Calculated properties

DFT (PBEsol) run on L10 PdNi finished: density of states within about 0.4 eV of the Fermi level = 1.493 states/eV per atom, spin polarisation near the Fermi level = -57.02 %, largest spin moment on one atom = 0.783 μB, energy relative to the R-3m order = -33.59 meV/atom
DFT (PBE) run on HfZr3Nb2N6 in P3m1 finished: density of states within about 0.4 eV of the Fermi level = 0.371 states/eV per atom
WC run on TaPt₃Se₈ in P2/m, No. 10, +3.6% biaxial strain in the (100) plane (remark: doubtful: the average over energy may be far from the value at the Fermi level itself, and can even change the other way) finished: density of states within about 0.4 eV of the Fermi level = 0.402 states/eV per atom
DFT (PBE) run on NdLaCo₁₀ in Pmmm, No. 47, -1% biaxial strain in the (100) plane finished: density of states within about 0.4 eV of the Fermi level = 1.774 states/eV per atom, largest spin moment on one atom = 2.635 μB, energy relative to the unstrained cell = -27.30 meV/atom, mean in-plane stress, positive in tension = -2.350 GPa
SCAN run on CoIn3 in P42/mnm, -0.75% biaxial strain in the (001) plane finished: density of states within about 0.4 eV of the Fermi level = 0.395 states/eV per atom
rev-vdW-DF2 run on HfSi₃C₂Ge₂ in P3m1, No. 156 finished: density of states within about 0.4 eV of the Fermi level = 0.267 states/eV per atom
GFN1-xTB (tight binding) run on NbW₂MoS₈ in Imm2, No. 44, -4.5% uniaxial strain along [001] (remark: doubtful: the average over energy may be far from the value at the Fermi level itself, and can even change the other way) finished: density of states within about 0.4 eV of the Fermi level = 0.362 states/eV per atom
r2SCAN+D3(BJ)-ATM+SOC run on NbMoSe₂S₂ in P3m1, No. 156, P3m1 order with 20% unlike pairs finished: density of states within about 0.4 eV of the Fermi level = 0.386 states/eV per atom
DFT (PBEsol) run on ordered NiGe₀.₁₂₅Si₀.₈₇₅ in Pm, No. 6, +4.5% uniaxial strain along [100] finished: density of states within about 0.4 eV of the Fermi level = 0.302 states/eV per atom, uniaxial stress, positive in tension = 4.109 GPa
DFT (PBEsol) run on Cr2WMoN4 in P3m1, -3.6% biaxial strain in the (0001) plane (remark: doubtful) finished: density of states within about 0.4 eV of the Fermi level = 0.536 states/eV per atom, energy relative to the unstrained cell = 59.21 meV/atom, mean in-plane stress, positive in tension = -31.02 GPa
r2SCAN meta-GGA run on Pb₃Si₃C₄Ge₂ in P3m1, No. 156 finished: density of states within about 0.4 eV of the Fermi level = 0.163 states/eV per atom
DFT (PBEsol) run on IrPt₃Ni₄Si₈ in Pm, No. 6, +1.6% uniaxial strain along [100] finished: density of states within about 0.4 eV of the Fermi level = 0.278 states/eV per atom, energy relative to the unstrained cell = 2.575 meV/atom, uniaxial stress, positive in tension = 3.731 GPa
r2SCAN meta-GGA run on TaNb₅C₆ in P-6, No. 174, +1% biaxial strain in the (0001) plane finished: density of states within about 0.4 eV of the Fermi level = 0.493 states/eV per atom, energy relative to the unstrained cell = 2.583 meV/atom, mean in-plane stress, positive in tension = 3.324 GPa
r2SCAN meta-GGA run on HfZr₂TaO₈ in C222, No. 21 (remark: doubtful) finished: density of states within about 0.4 eV of the Fermi level = 0.286 states/eV per atom
DFT (PBE) run on Ti2W2AlC3 in P3m1 finished: density of states within about 0.4 eV of the Fermi level = 0.297 states/eV per atom
r2SCAN meta-GGA run on Ba₂Ni₅Ge₄ in C2/m, No. 12 finished: density of states within about 0.4 eV of the Fermi level = 0.558 states/eV per atom